Calculated properties

compound, symmetry, case, functional, result
SnSSe, P3m1, -, r2SCAN+D3(BJ), lattice parameter a 3.742 Å; length of lattice vector c 24.40 Å
Pb4SnS3Se2, Imm2, "Ag substituting for Pb (site 4 of 4), 1 in 12", DFT (r2SCAN), lattice parameter a 4.207 Å; b-axis length 6.001 Å; length of lattice vector c 21.15 Å; mean distance between the dopant and its 6 nearest neighbours 2.943 Å; ΔV/V (per-atom volumes) -2.556 %